Calculated properties

Cerium replacing hafnium in monoclinic HfO2 (P21/c) (optimal growth conditions for doping, Ce at -5 eV and Hf at -5.23 eV on a chemical-potential scale where the pure elements are 0) was studied in r2SCAN with HSE06 band edges (remark: not checked against measurements), where its formation energy with Fermi level at valence band top (charge 0) equals 0.95 eV, its formation energy with Fermi level at valence band top (charge -1) equals 4.69 eV and its formation energy with Fermi level in mid gap equals 0.95 eV. the gas-phase reaction SnEt2 → SnHEt + C2H4 was studied in r2SCAN-D4//PBE0-D3(BJ) (remark: not checked against measurements), where its reaction enthalpy at 298 K equals 114.2 kJ/mol. Within PBE0-D3(BJ)//ωB97X-D3(BJ), the gas-phase dissociative electron attachment e⁻ + P(NH2)3 → P(NH2)2⁻ + NH2 (remark: not checked against measurements) is found to have a thermochemical threshold energy at 0 K of 3.18 eV. gaseous ZrBr⁻ (triplet, anion of: zirconium monobromide) was studied in ωB97X-D3(BJ), where its Hirshfeld charge on the Zr atom equals -0.59 e, its Hirshfeld charge on the Br atom equals -0.41 e, its Hirshfeld spin population on the Zr atom equals 1.95 and its Hirshfeld spin population on the Br atom equals 0.05. anatase TiO2 ((001) film at -0.5% biaxial strain, space group I41/amd, the ideal anatase cell's axes a ≤ b) was studied in LDA (remark: the same calculation in PBEsol on the r2SCAN+rVV10 structure missed its lab check), where its optical permittivity along a equals 6.89, its optical permittivity along b equals 6.89 and its optical permittivity along c equals 6.25. Within r2SCAN+rVV10, a shorted capacitor of polar (Pca21) Hf0.5Zr0.5O2 (001) between Ti-ended TiN(111) electrodes (8 cation planes thick, ordered alloy, rock-salt TiN strained to fit the film, abrupt single-domain model, polarization counted from cubic fluorite, with 1/2 F added for each outermost cation at its top interface, polarized away from the top interface) (remark: the same calculation in HSE06 missed its lab check) is found to have an electron barrier (interface that the polarization points away from) of 0.55 eV, an electron barrier (interface that the polarization points toward) of 0.54 eV, a hole barrier (interface that the polarization points away from) of 4.04 eV and a hole barrier (interface that the polarization points toward) of 4.05 eV. a single Rh adatom on bare CoSi2(111), ending in a Si-Co-Si trilayer was studied in r2SCAN+rVV10 (remark: this method missed its lab check on barriers), where its hopping diffusion barrier in the easiest direction equals 1.963 eV. Within LAK on r2SCAN geometries, an In atom (bonded to 6 O; 2.70 Å from the defect) at interstitial H (charge -1; as a hydroxyl; nearest metals In at 2.4 Å, In at 2.5 Å, In at 2.6 Å, In at 2.7 Å and In at 2.9 Å) in a-InGaZnO (In:Ga:Zn = 10:1:1) (remark: such values missed their lab check, which had only other elements; a learned potential made the glass; the structure isn't a minimum in HSE06; it may ionize in a larger cell; metals trap two of the electrons, and in HSE06 such forms are almost never as stable as charge +1; includes a lasting rearrangement of the glass) is found to have a quadrupole coupling C_Q of ¹¹⁵In of 155 MHz.